Simulation summary

| Crystal | Space group | Case | Method | Remark | net spin moment [μ_B/atom] |
|---|---|---|---|---|---|
| FeNi2Ge | P4/mmm, #123 | - | PBEsol | not the ground state | 0.59 |
| CrVO4-type PVO4 | Cmcm | -1.2% uniaxial strain along [100] | PBEsol | not the ground state | 0.33 |
| Ti2MnRu | P4/mmm, #123 | - | r2SCAN | - | 0.14 |
| RuIr2NbO8 | Cmm2, #35 | - | r2SCAN | - | 0.09 |